Computed values

Within rev-vdW-DF2, the CH2NC(CH3)NC adsorbate on Co(0001) is found to have a shortest bond from adsorbate C to surface Co of 1.87 Å, a shortest bond from adsorbate N to surface Co of 1.97 Å, a longest C-N bond length within the adsorbate of 1.42 Å and a C-C bond length within the adsorbate of 1.49 Å.